When HfAuGa (space group F-43m, No. 216) is calculated with PBE0, the net magnetization is 0.00 μB/atom.
When Sr<sub>12</sub>O<sub>11</sub> (space group P2/m, No. 10) is calculated with r²SCAN, the net magnetization is 0.00 μB/atom.
We ran r²SCAN on IrBiSb (space group P2<sub>1</sub>/c, No. 14) and found that its net magnetization is 0.00 μB/atom.
When Zr7RhInSn (space group P4/mmm) is calculated with GGA-PBEsol, the net magnetization is 0.00 μB/atom.